r²SCAN predicts that Zr2AlSb3 [P-4m2] has a N(E_F) of 0.33 per eV per atom.